Simulation summary

formula, symmetry, case, method, remark, result, lab value
Ta₂Co₃NiSi₆, #160, at a pressure of 6 GPa, r²SCAN, -, relative change in volume ΔV/V0 -2.942 %, -
TiNb₆Ga, #38, -, SCAN, -, electronic DOS in a window of about ±0.2 eV centered on the Fermi energy 1.060 states/eV per atom, -
Mo₁₂Co₃Ir, #202, -, SevenNet-0 (machine-learned potential), -, atomic volume 15.0 Å3/atom, -
MgZnSe2, P4/mmm, -, HSE06, -, theoretical band gap 0.00 eV, -
LaCoGe, #129, "biaxial ε∥ = -1.5%, (001) plane", mBEEF, -, electronic DOS in a window of about ±0.2 eV centered on the Fermi energy 0.517 states/eV per atom; spin polarization P close to the Fermi level 17.88 %; maximum spin magnetic moment on a single atom 0.596 Bohr magnetons, -
ScB₃N₄, #38, ordered Imm2 structure, OFR2, doubtful: a label or description may not fit the structure that was computed, 193 nm extinction coefficient 1.128, -
rorisite (CaFCl), -, "biaxial ε∥ = +2.4%, (001) plane", PBEsol, without LO-TO splitting, highest-frequency Γ mode without LO–TO splitting 327 cm⁻¹, -
VCu7, Fm-3m, -, HSE06, -, electronic DOS in a window of about ±0.2 eV centered on the Fermi energy 0.324 states/eV per atom; spin polarization P close to the Fermi level -8.26 %; isotropic shear modulus μ (Hill approximation) 44.82 GPa; Hill Young's modulus EH 119.4 GPa; C11 147.4 GPa; C12 104.6 GPa, -
Ru₄Ni₅, #139, -, SevenNet-l3i5 (machine-learned potential), -, minimum optical phonon frequency ω_min at the Γ point (imaginary modes negative) 110.2 cm⁻¹, -
BaAlO₃, #221, -, r²SCAN, -, electronic DOS in a window of about ±0.2 eV centered on the Fermi energy 0.972 states/eV per atom; isotropic shear modulus μ (Hill approximation) 65.26 GPa; Hill Young's modulus EH 171.7 GPa; C11 224.0 GPa; C12 120.2 GPa; C44 76.07 GPa, -
Ir₂Co₃Ag, #156, -, WC, -, electronic DOS in a window of about ±0.2 eV centered on the Fermi energy 1.201 states/eV per atom; spin polarization P close to the Fermi level -5.45 %; maximum spin magnetic moment on a single atom 1.720 Bohr magnetons, -
hcp La, P63/mmc, -, HSE12s, -, C13 17.26 GPa; C33 48.92 GPa; C44 9.56 GPa; νH 0.294; longitudinal sound velocity vl (polycrystalline) 2.705 km s⁻¹; transverse wave speed cT in a polycrystalline solid 1.462 km s⁻¹, "La (hexagonal, P63/mmc): longitudinal speed of sound = 2770 m/s (293 K); La (α, P63/mmc): Poisson's ratio = 0.28 (298 K), transverse speed of sound = 1540 m/s, or 1.54 km/s"
SrCaNi8Sn4, I422, +2.4% biaxial strain in the (110) plane, PET-OMat-S (machine-learned potential), -, atomic volume 17.2 Å3/atom, -
ScZrN₂, #123, -, PET-OMAD-S (machine-learned potential), -, atomic volume 11.4 Å3/atom, -
MgAgCl₃, #148, -, PET-OMAD-S (machine-learned potential), -, enthalpy of formation -1.30 eV/atom, -
Zn₂Cd₂S₂SeTe, #40, -, PBEsol, -, enthalpy of formation -0.56 eV/atom, -